Task: estimate the AM05 result for CaRhNi (Imma) (remark: doubtful: it includes the strain energy of another functional's geometry).
Answer: ΔE_f -0.27 eV per atom

Q: What does HSE06+D3(BJ) give for Bi3 Sc1 Se2 Te4 (Pm)?
A: The ΔE_f is -0.65 eV per atom.

Task: estimate the MACE-MPA-0 (machine-learned potential) result for Ag1 Cu1 Ni1 Sn1 Te4 (I-4).
Answer: ΔE_f -0.14 eV per atom

Q: What does HSE06 hybrid DFT give for CdGeSe2 (P4/mmm)?
A: The ΔE_f is -0.38 eV per atom.

Task: estimate the PET-OMat-S+D3(BJ) (machine-learned potential) result for K2 Li2 Sn1 Te4 (C222).
Answer: ΔE_f -0.78 eV per atom

Task: estimate the HSE06 hybrid DFT result for Hf2 N5 Ta1 W2 (P3m1) (remark: doubtful: it includes the strain energy of another functional's geometry).
Answer: ΔE_f -0.82 eV per atom

Task: estimate the r2SCAN meta-GGA result for Ca2 O8 Sn3 (C2/m).
Answer: ΔE_f -2.34 eV per atom

Q: What does SCAN give for Ca1 Ga4 Ti2 (I4/mmm) (remark: doubtful: it includes the strain energy of another functional's geometry)?
A: The ΔE_f is -0.52 eV per atom.